[HSE06 on r2SCAN geometries] amorphous InGaZnO4 of low density (5.53 g/cm³), H atom (of a hydroxyl; nearest O at 0.982 and 1.89 Å; its O has In at 2.13 Å (which has 5 O), In at 2.16 Å (6 O)) at interstitial H (charge -1; as a hydroxyl; nearest metals Zn at 2.3 Å, In at 2.5 Å, In at 2.6 Å, In at 3.0 Å and Ga at 3.5 Å) (remark: such values missed their lab check, which had only other elements; a learned potential made the glass; metals trap two of the electrons, and in HSE06 such forms are almost never as stable as charge +1; includes a lasting rearrangement of the glass): nuclear quadrupole coupling constant C_Q of ²H = 0.243 MHz, EFG asymmetry parameter η = 0.03